Simulation summary

[ωB97M-V//ωB97X-D3(BJ)] gas-phase dissociation PH(NEtMe)2 → PH(NEtMe) + NEtMe (remark: not checked against measurements): bond cleavage energy at 0 K = 2.86 eV
[CCSD(T)//ωB97X-D3(BJ)] Ru(allyl)Cl(CO)(g) → RuCl(CO)(g) + allyl(g) (remark: not checked against measurements; a large triples correction; a ground state's spin is unsure): bond cleavage energy at 0 K = 3.49 eV
[r2SCAN-D4//ωB97X-D3(BJ)] gas-phase dissociation MgPh2 → MgPh + Ph (remark: not checked against measurements): bond cleavage energy at 0 K = 2.75 eV
[ωB97M-V//ωB97X-D3(BJ)] gas-phase dissociation IrCp(vtms)(CO) → IrCp(vtms) + CO, vtms: vinyltrimethylsilane (remark: not checked against measurements; far from the other functionals): bond cleavage energy at 0 K = 2.07 eV
[ωB97M-V//ωB97X-D3(BJ)] the gas-phase dissociation YCl2(OtBu) → YCl2 + OtBu (remark: not checked against measurements): bond cleavage energy at 0 K = 5.19 eV
[PBE0-D3(BJ)//ωB97X-D3(BJ)] dissociation of hexafluoroacetylacetonate from Pd(NH₂)(hfac) in the gas phase, hfac: hexafluoroacetylacetonato (remark: not checked against measurements): bond cleavage energy at 0 K = 3.17 eV
[CCSD(T)//ωB97X-D3(BJ)] gas-phase dissociation GaMe(OtBu) → GaMe + OtBu (remark: not checked against measurements): bond cleavage energy at 0 K = 2.47 eV
[B2GP-PLYP-D3(BJ)//ωB97X-D3(BJ)] gas-phase dissociation TeCl(OtBu) → Te(OtBu) + Cl (remark: not checked against measurements): bond cleavage energy at 0 K = 2.68 eV
[PBE0-D3(BJ)//ωB97X-D3(BJ)] gas-phase dissociation La(NH2)(NEtMe)2 → La(NH2)(NEtMe) + NEtMe (remark: not checked against measurements): bond cleavage energy at 0 K = 3.29 eV
[ωB97M-V//ωB97X-D3(BJ)] removal of NiPr₂ from gaseous TaCl₄(NiPr₂) to leave TaCl₄ (remark: not checked against measurements): bond cleavage energy at 0 K = 3.20 eV
[PBE0-D3(BJ)//ωB97X-D3(BJ)] the gas-phase dissociation Mg(OH)(hfac) → Mg(hfac) + OH, hfac: hexafluoroacetylacetonato (remark: not checked against measurements): bond cleavage energy at 0 K = 4.58 eV
[B2GP-PLYP-D3(BJ)//ωB97X-D3(BJ)] isolated pyridine adduct ScCl₃(py) with one Cl atom split off to give ScCl₂(py), py: pyridine (remark: not checked against measurements): bond cleavage energy at 0 K = 5.37 eV